compound & symmetry & functional & result \\
\hline
In$_3$Hf$_2$ & P4/m & r²SCAN & Im ε$_{inter}$ at ħω = 3 eV 19; Im ε$_{inter}$ at ħω = 5 eV 10 \\
Au$_{11}$PdLa & C2/m & r²SCAN & electron occupation of the 5d subshell per gold atom 9.7; mean energy of the filled gold 5d states measured from the Fermi level -4.32 eV \\